At the DFT (LDA) level, rutile TiO$_{2}$ (biaxially strained (111) film, ε = -2%, space group C2/m) (remark: not checked against measurements) shows a deformation energy vs. the unstressed lattice of 34.8 meV per formula unit and a mean in-plane stress (positive for tension) of -9.6 GPa.
According to DFT (LDA), perovskite CaZrO3 ((001) film at +1% biaxial strain, space group P21/m) (remark: not checked against measurements) has a deformation energy vs. the unstressed lattice of 13.4 meV per formula unit and a mean in-plane stress (positive for tension) of 3.3 GPa.
According to DFT (LDA), rock-salt MgO with 1 Be for Mg in 16 formula units ((111) film at +2% biaxial strain, space group Cm) (remark: not checked against measurements) has a deformation energy vs. the unstressed lattice of 16.5 meV per formula unit and a mean in-plane stress (positive for tension) of 7.1 GPa.
At the DFT (LDA) level, TiO$_{2}$ (rutile phase, 8-f.u. supercell, 1 Ti replaced with Sn) ((001) film at -2% biaxial strain, space group Immm) (remark: not checked against measurements; functionals give different space groups) shows a deformation energy vs. the unstressed lattice of 30.0 meV per formula unit and a mean in-plane stress (positive for tension) of -8.1 GPa.
At the DFT (LDA) level, Ba-substituted perovskite SrTiO$_{3}$ (3 Ba on Sr sites per 4 formula units) (lowest arrangement found, (111) film at 0% biaxial strain, space group Pm) (remark: not checked against measurements; for one orientation of the dopants) shows a deformation energy vs. the unstressed lattice of -0.2 meV per formula unit and a mean in-plane stress (positive for tension) of 0.0 GPa.
According to r2SCAN+rVV10, rutile TiO$_{2}$ (pseudomorphic (111) layer on RuO$_{2}$, C2/m symmetry) (remark: not checked against measurements) has a deformation energy vs. the unstressed lattice of 28.8 meV per formula unit, a mean in-plane stress (positive for tension) of -4.4 GPa, an in-plane epitaxial strain applied through basal lattice constant a (positive for tension) of -2.57 % and an in-plane strain ε$_{c}$ imposed through lattice constant c (tensile > 0) of 5.26 %.
At the DFT-PBEsol level, the rock-salt polymorph of MgO (pseudomorphic (001) layer on VN, I4/mmm symmetry) (remark: not checked against measurements) shows a deformation energy vs. the unstressed lattice of 46.7 meV per formula unit, a mean in-plane stress (positive for tension) of -13.3 GPa and an applied biaxial strain (positive for tension) of -3.24 %.
At the DFT-PBEsol level, rutile TiO$_{2}$ ((001) film at 50% of the full misfit strain on RhO$_{2}$, space group P42/mnm) (remark: not checked against measurements) shows a deformation energy vs. the unstressed lattice of 13.1 meV per formula unit, a mean in-plane stress (positive for tension) of -5.1 GPa and an applied biaxial strain (positive for tension) of -1.37 %.
At the DFT-PBEsol level, TiO$_{2}$ (rutile phase, 8-f.u. supercell, 1 Ti replaced with Si) ((110) film coherently strained to IrO$_{2}$, space group Cm) (remark: not checked against measurements; for one orientation of the dopants) shows a deformation energy vs. the unstressed lattice of 186.5 meV per formula unit, a mean in-plane stress (positive for tension) of 9.2 GPa, an in-plane epitaxial strain applied through basal lattice constant a (positive for tension) of -1.72 % and an in-plane strain ε$_{c}$ imposed through lattice constant c (tensile > 0) of 8.28 %.
At the DFT (LDA) level, the Ruddlesden-Popper phase Sr$_{4}$Ti$_{3}$O$_{10}$ ((001) film at -0.5% biaxial strain, space group Cmce) (remark: not checked against measurements) shows a deformation energy vs. the unstressed lattice of 10.2 meV per formula unit and a mean in-plane stress (positive for tension) of -1.7 GPa.